Calculated properties

When the point defect Cl$_{\mathrm{S}}$ in In$_{6}$Se$_{5}$S (P3m1) (1 out of 4) is calculated with PET-OMat-S+D3(BJ) (machine-learned potential), the substitutional energy is 0.0 eV.

When C substituting for N (3-fold site) in BaN3Cl (P21/m) (1 in 18) is calculated with r²SCAN, the substitutional energy is 2.6 eV.

We ran GGA-PBEsol on the point defect Na$_{\mathrm{Nb}}$ in fergusonite YNbO$_{4}$ (C2/c) (1 out of 4) and found that its substitutional energy is 12.4 eV.

We ran WC on the point defect Cu$_{\mathrm{Pd}}$ (site 4 of 4) in Y$_{3}$Pd$_{8}$Au (Cm) (1 out of 24) (remark: doubtful: it includes the strain energy of another functional's geometry) and found that its substitutional energy is 0.3 eV.

We ran GGA-PBEsol on the point defect Ga$_{\mathrm{Mn}}$ (6-fold site) in Mn$_{2}$HfSnO$_{6}$ (R3) (1 out of 8) and found that its substitutional energy is 0.6 eV.

We ran GGA-PBEsol on Li substituting for Cu (site 1 of 2) in NiCu6Zn (P4/mmm) (1 in 24) and found that its substitutional energy is -0.1 eV.

When the point defect Al$_{\mathrm{B}}$ (site 1 of 3) in NbVMo$_{2}$B$_{4}$ (Amm2) (1 out of 12) is calculated with r²SCAN, the substitutional energy is 2.9 eV.

We ran GGA-PBEsol on Zn substituting for Al in AgAlSiS4 (I-4) (1 in 5) (remark: doubtful) and found that its substitutional energy is 2.0 eV.

When La substituting for Sr in Sr2CaZn3Sn4 (C222) (1 in 6) is calculated with optPBE-vdW (remark: doubtful: it includes the strain energy of another functional's geometry), the substitutional energy is -0.1 eV.

We ran r²SCAN on the point defect Ga$_{\mathrm{B}}$ in Mo$_{2}$FeB$_{2}$ (P4/mbm) (1 out of 12) and found that its substitutional energy is 2.6 eV.

We ran r2SCAN+rVV10 on Mn substituting for Bi in Bi2Sb2SeTe5 (C2/m) (1 in 6) and found that its substitutional energy is -0.2 eV.

When the point defect Sn$_{\mathrm{Mg}}$ in MgAl$_{2}$O$_{4}$ spinel (1 out of 8) is calculated with r²SCAN (remark: doubtful: two programs disagree under PBEsol), the substitutional energy is 6.8 eV.

When the point defect Au$_{\mathrm{Zn}}$ in Fe$_{3}$ZnC (Pm$\bar{3}$m) (1 out of 8) is calculated with r2SCAN+rVV10, the substitutional energy is 0.0 eV.

We ran GGA-PBEsol on the point defect Sr$_{\mathrm{La}}$ in MgLaRhGe$_{2}$ (I$\bar{4}$m2) (1 out of 5) and found that its substitutional energy is 1.1 eV.

We ran r²SCAN on the point defect Hf$_{\mathrm{Sc}}$ in ScRhAu$_{2}$ (P4/mmm) (1 out of 8) and found that its substitutional energy is 0.7 eV.

We ran MACE-MPA-0 (machine-learned potential) on the point defect Cd$_{\mathrm{Zr}}$ in ZrO$_{2}$ (P4$_{2}$/nmc) (1 out of 16) and found that its substitutional energy is 8.9 eV.

When Bi substituting for Ge in chalcopyrite ZnGeAs2 (I-42d) (1 in 8) is calculated with HSE (remark: doubtful: it includes the strain energy of another functional's geometry), the substitutional energy is 1.5 eV.

We ran r²SCAN on the point defect Ru$_{\mathrm{V}}$ in Cr3Si-type V$_{3}$Pt (1 out of 24) and found that its substitutional energy is 0.2 eV.

When the point defect Bi$_{\mathrm{Sn}}$ (site 1 of 3) in Sn$_{3}$Sb$_{4}$ (C2/m) (1 out of 18) is calculated with r2SCAN-L (remark: doubtful: it includes the strain energy of another functional's geometry), the substitutional energy is 0.2 eV.

We ran optB88-vdW on the point defect Na$_{\mathrm{Pb}}$ (site 1 of 3) in Pb$_{6}$Se$_{5}$Te (P$\bar{3}$m1) (1 out of 18) (remark: doubtful: it includes the strain energy of another functional's geometry) and found that its substitutional energy is -0.5 eV.

When the point defect Zn$_{\mathrm{Ga}}$ in Ti$_{2}$MoGa$_{2}$ (P4/mbm) (1 out of 12) is calculated with HSE, the substitutional energy is 1.3 eV.

We ran r2SCAN+D3(BJ)-ATM on Ca substituting for Ga in rock-salt GaN (Fm-3m) (1 in 16) and found that its substitutional energy is -0.3 eV.

When the point defect Au$_{\mathrm{Ag}}$ in Ni$_{3}$AgCu$_{2}$Sn$_{2}$ (P$\bar{4}$m2) (1 out of 4) is calculated with GGA-PBEsol, the substitutional energy is -0.3 eV.

When the point defect Ge$_{\mathrm{As}}$ (site 1 of 2) in In$_{8}$N$_{3}$As$_{5}$ (I$\bar{4}$m2) (1 out of 10) is calculated with r²SCAN, the substitutional energy is 1.2 eV.